First-principles data

| Crystal | Symmetry | System | Theory | Result |
|---|---|---|---|---|
| H$_4$PdO$_2$I$_2$ | Pmna, orthorhombic | external pressure of 2.5 GPa | TASK | reflectance at 589 nm 20.11 %; refractive index at 589 nm 2.552; extinction coefficient at 589 nm 0.401; refractive index at 193 nm 2.082; extinction coefficient at 193 nm 0.129 |
| Ir-Cu compound IrCu$_6$ | R-3m, rhombohedral | - | SCAN | density of states within about 0.2 eV of the Fermi level 0.400 states/eV per atom |
| Ca$_2$LaYAl$_4$Si$_4$ | C2/m, monoclinic | - | r2SCAN meta-GGA | density of states within about 0.4 eV of the Fermi level 0.382 states/eV per atom |
| Ru-Co-Cu compound RuCo$_3$Cu | R3m, rhombohedral | - | PET-OMat-S (machine-learned potential) | volume 11.8 Å³/atom |
| Nb-Pt compound NbPt$_2$ | Fd-3m, cubic | at the lattice parameters of NbNi$_2$ | PET-OMat-S (machine-learned potential) | longitudinal speed of sound in a polycrystal 7.388 km/s; transverse speed of sound in a polycrystal 3.720 km/s; elastic Debye temperature 528.2 K |
| C$_6$H$_{11}$AuCl$_2$S$_3$ | P2$_1$2$_1$2$_1$, orthorhombic | [001] axis strained uniaxially by +2% | BEEF-vdW | calculated band gap 3.41 eV |
| Sb4TeSe3Cl4 | P3m1 | -2.4% biaxial strain in the (0001) plane | HSE06+D3 | calculated band gap 1.72 eV |
| yttrium gallium lead germanide Y$_3$Ga$_2$PbGe | Cm, monoclinic | - | DFT (PBEsol) | lowest optical phonon at the zone centre (negative if imaginary) 44.79 cm⁻¹ |
| In3AlGaP2As3 | Pm | -2.4% uniaxial strain along [001], other dimensions held | DFT (PBEsol) | calculated band gap 0.40 eV |
| Pu-Zn compound PuZn$_2$ | Fd-3m, cubic | - | WC | density of states within about 0.2 eV of the Fermi level 1.714 states/eV per atom; spin polarisation near the Fermi level 68.75 %; largest spin moment on one atom 4.946 μB |
| tetragonal CsSnBr$_3$ | - | - | HSE06 hybrid DFT | calculated band gap 1.27 eV |
| barium lead hafnium oxide BaPb$_2$Hf$_3$O$_9$ | Cmmm, orthorhombic | - | HSE06 hybrid DFT | formation energy -2.94 eV/atom |